Crystal	Symmetry	Functional	Result
In3GaAl2As6	C222	SevenNet-l3i5 (machine-learned potential)	modulus of rigidity (Hill average) 25.89 GPa; Young's modulus (Voigt–Reuss–Hill average) 67.33 GPa; Poisson's ratio (Voigt–Reuss–Hill average) 0.300; empirical Vickers hardness estimate 3.910 GPa; polycrystalline longitudinal elastic wave velocity v_l 4.357 km s⁻¹; polycrystalline shear wave velocity 2.329 km s⁻¹
monoclinic Fe3Pd3Pt2Ni2	Pm	EAM (force field)	modulus of rigidity (Hill average) 42.61 GPa; Young's modulus (Voigt–Reuss–Hill average) 118.0 GPa; Poisson's ratio (Voigt–Reuss–Hill average) 0.385; polycrystalline longitudinal elastic wave velocity v_l 4.202 km s⁻¹; polycrystalline shear wave velocity 1.819 km s⁻¹; Θ_D (elastic) 261.4 K